Crystal & Case & Method & Remark & Net s spin on the atom (in its PAW sphere) [electrons] & Net p spin on the atom (in its PAW sphere) [electrons] \\
\hline
amorphous In-Ga oxide (In:Ga = 3:1) & O atom (neighbours In at 2.06 Å (which has 5 O), In at 2.07 Å (5 O), In at 2.14 Å (5 O); 1.8 Å from the defect) at an O vacancy holding one H (charge 0; as H on metal; the missing O was bonded to 4 In; nearest metals In at 1.9 Å, In at 2.0 Å, In at 2.4 Å, In at 3.8 Å and In at 3.8 Å) & HSE06 on r2SCAN geometries & a learned potential made the glass; it may ionize in a larger cell; this form is never the stable one in HSE06 & 0.006 & 0.029 \\